Simulation summary

NaMn2Br6 (C2) | r²SCAN | mean atomic volume: 26 A^3/atom
Si2H6Te (Pmn21) | r2SCAN+D4 | calculated band gap: 3.3 eV
cesium palladium iodide (Cs2PdI6) (Fm-3m, #225) | HSE | calculated Eg (direct): 0.74 eV
RbKMg2F6 (Fm-3m) | r²SCAN | net spin moment: 0.0 μB per atom